DFT results

When the (11-1) surface of V4Rh (C2/m) is calculated with DFT-r2SCAN, the specific surface energy is 3.04 J/m2.

When the (1 1 1) surface of blue vitriol (CuSO4·5H2O) is calculated with r²SCAN+rVV10, the specific surface energy is 0.40 J/m2.

We ran DFT-r2SCAN on the (110) surface of BaSr7Ti4Tc4O24 (P4/mmm) and found that its specific surface energy is 1.28 J/m2.

We ran DFT-r2SCAN on the (2 0 1) surface of orthorhombic Na2O7Se2 (Pnma) and found that its specific surface energy is 0.21 J/m2.

We ran DFT-r2SCAN on the (1 1 0) surface of orthorhombic BCa2HN2 (Pnma) and found that its specific surface energy is 0.84 J/m2.

When the (0001) surface of 1T-TiSe2 (P-3m1) is calculated with r²SCAN+D4, the specific surface energy is 0.15 J/m2.

When the (1 1 1) surface of cubic Fe3Mn (Fm-3m) is calculated with DFT-r2SCAN, the specific surface energy is 2.24 J/m2.

When the (2 1 0) surface of orthorhombic CoSiV (Pnma) is calculated with DFT-r2SCAN, the specific surface energy is 2.49 J/m2.

When the (1 0 1) surface of tetragonal CaH4Y (P4/mmm) is calculated with DFT-r2SCAN, the specific surface energy is 0.60 J/m2.

When the (0 1 1) surface of orthorhombic BLi5O4 (Pbca) is calculated with DFT-r2SCAN, the specific surface energy is 0.87 J/m2.

We ran DFT-r2SCAN on the (1 1 0) surface of tetragonal La5N6Ni2Sr (P4/mmm) and found that its specific surface energy is 0.77 J/m2.

We ran r²SCAN+rVV10 on the (1 1 0) surface of chalcopyrite As2BeSi and found that its specific surface energy is 1.15 J/m2.

We ran DFT-r2SCAN on the (1 1 0) surface of monoclinic As11Co4Te (Cm) and found that its specific surface energy is 0.94 J/m2.

We ran DFT-r2SCAN on the (1 0 0) surface of monoclinic Al2H7Li (C2/c) and found that its specific surface energy is 0.47 J/m2.

When the (0 1 0) surface of monoclinic AsCd3Cr8InS12Se3 (Pm) is calculated with DFT-r2SCAN, the specific surface energy is 0.84 J/m2.

When the (130) surface of Pb2Ta2O7 (Cmc21) is calculated with DFT-r2SCAN, the specific surface energy is 0.72 J/m2.

We ran DFT-r2SCAN on the (10-1) surface of Fe2Ru2CuGa7 (C2) and found that its specific surface energy is 1.33 J/m2.

We ran r²SCAN+rVV10 on the (01-12) surface of trigonal LiScTe2 (P-3m1) and found that its specific surface energy is 0.50 J/m2.

When the (100) surface of Bi2Po2Te (Pnma) is calculated with r²SCAN+rVV10, the specific surface energy is 0.20 J/m2.

We ran DFT-r2SCAN on the (1 1 0) surface of cubic FeNaPd6 (Fm-3m) and found that its specific surface energy is 1.37 J/m2.

When the (10-14) surface of rhombohedral C3Cr2V2 (R-3m) is calculated with DFT-r2SCAN, the specific surface energy is 2.10 J/m2.

We ran DFT-r2SCAN on the (11-20) surface of rhombohedral Fe3Ge4Rh (R3) and found that its specific surface energy is 1.11 J/m2.

When the (1 0 -1) surface of monoclinic gallium oxide (Cc) is calculated with DFT-r2SCAN (remark: may be polar), the specific surface energy is 1.13 J/m2.

When the (1 0 0) surface of cubic Mn3NiSi (P2_13) is calculated with DFT-r2SCAN, the specific surface energy is 1.98 J/m2.